First-principles data

Zr3Ti3GeSi2 (P-62m) by PET-OMAD-S (machine-learned potential) -> bulk modulus B 123 GPa
Heusler Ni$_{2}$MnSb, neutral vacancy on the antimony sublattice (V$_\text{Sb}$), periodic cell with 32 atoms by r2SCAN -> density of states within about 0.4 eV of the Fermi energy 0.519 states/eV per atom, spin polarization around the Fermi energy -16.70 %, maximum atom-resolved spin moment 4.005 Bohr magnetons
monoclinic Sn$_{6}$Cu$_{3}$Co (P2$_{1}$/c), (001) face, t$_{film}$ = 18.2 Å by optPBE-vdW (remark: doubtful: it includes the strain energy of another functional's geometry) -> E$_{surf}$ 0.73 J m⁻²
tetragonal InRh$_{2}$Nb$_{2}$Sb (I-42d), neutral rhodium antisite on the antimony site (Rh$_\text{Sb}$), 24-atom supercell, referenced to the pure elements by r2SCAN -> energy of formation 3.84 eV
SnPtO4 (C2/m), sheet, 1 layer by r²SCAN+rVV10 -> ionisation energy 7.66 eV
tetragonal InPd$_{2}$Y$_{2}$ (P4/mbm), (100) face, t$_{film}$ = 3.8 Å by optB86b-vdW (remark: doubtful: it includes the strain energy of another functional's geometry) -> E$_{surf}$ 1.48 J m⁻²
CaZn2Sb2 (Amm2), (110) surface, 12.2 Å film by LDA (remark: doubtful: the cells may differ in a second way, such as a distortion that only some of them made, so their differences needn't come from the stated change) -> EA 3.86 eV
V2Sn2S3Se5, neutral S vacancy (site 1 of 3) in a sheet, 36-atom cell by HSE06 (remark: doubtful: the cells may be in different spin or electronic states, so their differences needn't come from the stated change) -> theoretical HOMO-LUMO gap 0.886 eV
Ir2CoZn, (110) film, about 8 Å thick, with Ni for the outermost Co by r2SCAN -> theoretical band gap E$_{g}$ 0.00 eV
tetragonal GaB$_{4}$P$_{4}$Sb (I-4) by r2SCAN -> directional harmonic mean hole mass ⟨1/m$_{h}$*⟩⁻¹ 0.337 m0
Y2SnTe4 (P-1), Bi substituting for Sn, 1 in 5 by r2SCAN (remark: doubtful) -> ΔE$_{sub}$ 0.72 eV
CsFe2Se3 (Cmcm), (110) surface, 14.8 Å film by HSE06 -> magnetic moment 0.83 Bohr magnetons per atom
rhombohedral HfMgO$_{3}$ (R-3) by r²SCAN0 -> theoretical band gap E$_{g}$ 7.96 eV
Fe2NiAs (I4/mmm), (100) surface, 3.5 Å film by r²SCAN+SOC -> WF 4.29 eV
orthorhombic Cs$_{4}$H$_{3}$Br (Pmmm) by HSE12 -> theoretical largest gap near E$_{F}$ 3.836 eV, theoretical HOMO-LUMO gap 3.836 eV
rhombohedral LiNa$_{5}$O$_{6}$ (R32) by OFR2 -> heat of formation -1.10 eV atom⁻¹